DFT results

At the r2SCAN+D3(BJ) level, LuH<sub>2</sub>Br (space group R-3m, #166) shows an E<sub>form</sub> of -1.29 eV per atom.
At the r²SCAN level, MoNi<sub>3</sub> (space group Pmmn, #59) shows an E<sub>form</sub> of -0.05 eV per atom.
According to MACE-MPA-0 (machine-learned potential), In3Au2Sb2P3 (space group Cm) has an E<sub>form</sub> of 0.06 eV per atom.
At the optB86b-vdW level, HfPtZn (space group P-62m) (remark: doubtful: it includes the strain energy of another functional's geometry) shows an E<sub>form</sub> of -0.81 eV per atom.
At the r²SCAN level, CsRbK<sub>2</sub>Na<sub>4</sub>Se<sub>4</sub> (space group I4mm, #107) shows an E<sub>form</sub> of -1.30 eV per atom.
At the LDA level, ZnCd5Se3Te2S (space group Pm) (remark: doubtful: it includes the strain energy of another functional's geometry) shows an E<sub>form</sub> of -0.49 eV per atom.
At the HSE06 level, Sr<sub>2</sub>Ni<sub>2</sub>SnSi<sub>3</sub> (space group Cm, #8) (remark: doubtful: it includes the strain energy of another functional's geometry) shows an E<sub>form</sub> of -0.47 eV per atom.
According to HSE06, Pb<sub>3</sub>Sn<sub>2</sub>S<sub>2</sub>Se<sub>3</sub> (space group R3m, #160) has an E<sub>form</sub> of -0.50 eV per atom.
According to LDA, Mg<sub>2</sub>AgGaSe<sub>2</sub>S<sub>2</sub> (space group Fmm2, #42) has an E<sub>form</sub> of -0.93 eV per atom.
According to r²SCAN, Ta4TiTl3 (space group Cmmm) (remark: doubtful: it includes the strain energy of another functional's geometry) has an E<sub>form</sub> of 0.36 eV per atom.
At the LDA level, Mo<sub>2</sub>Se<sub>3</sub>Te (space group P2/m, #10) (remark: doubtful: it includes the strain energy of another functional's geometry) shows an E<sub>form</sub> of -0.62 eV per atom.
According to r2SCAN+D4, KSr<sub>2</sub>BiO<sub>5</sub> (space group Immm, #71) has an E<sub>form</sub> of -2.14 eV per atom.
At the PET-OMAD-S (machine-learned potential) level, ZrTi2Nb2N5 (space group I4mm) shows an E<sub>form</sub> of -1.63 eV per atom.
At the r²SCAN level, W<sub>4</sub>MnCr<sub>7</sub>Ge<sub>2</sub>Si<sub>2</sub> (space group Fmm2, #42) shows an E<sub>form</sub> of 0.08 eV per atom.
At the PBEsol level, Ta<sub>3</sub>NbZn<sub>4</sub> (space group I4mm, #107) shows an E<sub>form</sub> of 0.17 eV per atom.
According to r²SCAN, CoNiAs (space group F-43m, #216) has an E<sub>form</sub> of -0.11 eV per atom.
According to vdW-DF3-opt2, TiSe<sub>2</sub> (space group Fd-3m, #227) has an E<sub>form</sub> of -1.13 eV per atom.
According to PET-MAD-S 1.6 (machine-learned potential), Sn<sub>4</sub>Hg<sub>2</sub>S<sub>3</sub>Te<sub>3</sub> (space group Pm, #6) has an E<sub>form</sub> of -0.28 eV per atom.
According to MACE-MPA-0 (machine-learned potential), WRu5 (space group P-62m) has an E<sub>form</sub> of -0.03 eV per atom.
At the r²SCAN level, Y<sub>4</sub>Ag<sub>4</sub>SeS<sub>3</sub>Te<sub>4</sub> (space group Pm, #6) shows an E<sub>form</sub> of -1.35 eV per atom.
According to LAK, tetragonal LaNbO<sub>4</sub> (remark: doubtful: it includes the strain energy of another functional's geometry) has an E<sub>form</sub> of -3.59 eV per atom.
At the r²SCAN level, CsRb2TcO4 (space group I-42m) shows an E<sub>form</sub> of -1.75 eV per atom.
At the PET-OMat-S (machine-learned potential) level, RuCoNi2 (space group P-6m2) shows an E<sub>form</sub> of 0.12 eV per atom.
According to BEEF-vdW, Pb<sub>5</sub>Se<sub>4</sub>Te (space group I4/mmm, #139) (remark: doubtful: it includes the strain energy of another functional's geometry) has an E<sub>form</sub> of -0.54 eV per atom.